Simulation summary

As measured, NiMnO3 (R-3) has a saturation moment per atom of 0.088 μB (298 K, room temperature, not ground state). According to r2SCAN+U, NiMnO₃ [No. 12] has a magnetic moment of 0.60 μ_B/atom.

At the r²SCAN level, Sc₆Hf₂WC₈ [No. 162] shows an atomic volume of 13.1 Å³/atom.

According to DFT-LDA, the (100) surface plane of PrNiGe₃ [No. 107] (without spin polarization) has a specific surface energy of 1.03 J m-2.

At the r²SCAN level, LuZr2As3 [Fmmm] shows a ΔHf of -1.41 eV/atom.

At the r²SCAN level, the (120) surface of Sc5Pd9ZnSn4 [I-4] shows a specific surface energy of 1.25 J m-2.

According to r²SCAN, Y₂(CN₂)₃ (yttrium cyanamide) [No. 167] has a bulk modulus K of 80 GPa.

According to GGA-PBEsol, Nb2MoO3 [P4/mmm] has a magnetic moment of 0.00 μ_B/atom.

According to r²SCAN, the (10-14) surface plane of ScW₂AlB₄ [No. 194] has a WF of 4.17 eV.

According to r²SCAN, SrLaCuTe₃ [No. 62] has an atomic volume of 32.3 Å³/atom.

At the r²SCAN level, Hf4AsN4Te [P-3m1] shows a calculated density of 10.27 g/cm^3, a cohesive energy of 6.56 eV/atom and a total DOS at the Fermi energy of 0.15 per eV per atom.

At the r2SCANh level, Sr₂PdSe [No. 166] shows an atomic volume of 30.4 Å³/atom.

At the HSE level, LiAg3Ti2O6 [C2/m] shows a calculated energy band gap of 2.74 eV.

According to r2SCAN+U, LiNbO3-type ZnTiO3 [R3c] has a bulk modulus K of 198 GPa.

At the r2SCAN+rVV10 level, CaP2O6N2H6 [P21/c] shows a calculated density of 2.38 g/cm^3, a formation energy ΔEcp relative to the most competing phases of 4 meV atom⁻¹ and a cohesive energy of 4.62 eV/atom.

According to HSE, Ga(SeH)Se [Cc] has a calculated minimum direct band gap of 2.87 eV and a calculated SOC-corrected band gap of 2.80 eV.

At the r2SCAN+rVV10 level, Li₂Ca₂MgSn₂Te₆ [No. 160] shows a ΔHf of -1.08 eV/atom.

According to GGA-PBEsol, the (114) surface plane of Rh₂TiSn [No. 139] has a WF of 4.32 eV.

At the r²SCAN level, KTh₂S₄ [No. 11] (remark: the magnetic order is undecided) shows a maximum local magnetic moment of 0.16 Bohr magnetons, a saturation magnetic polarisation Js of 0.05 T and an abs(P(EF)) of 77 %.

According to HSE, Rb₂Mg₅B₄N₈ [No. 15] has a calculated minimum direct band gap of 3.78 eV.

According to r²SCAN, the (30-1) surface plane of Mg₈Zn₃GaSe₁₂ [No. 8] has a specific surface energy of 0.47 J m-2.

At the r²SCAN level, NiRh₂Bi₆ [No. 8] shows a bulk modulus K of 41 GPa.

According to r²SCAN, Ba₅TaMo₄O₉F₂₁ [No. 1] has a calculated density of 5.09 g/cm^3, a formation energy ΔEcp relative to the most competing phases of 14 meV atom⁻¹ and a cohesive energy of 5.37 eV/atom.

According to HSE, enargite-type copper(I) tetrathiophosphate has a calculated minimum direct band gap of 2.35 eV.

According to r²SCAN, Rh₂InSn₂ [No. 164] has a ΔHf of -0.46 eV/atom.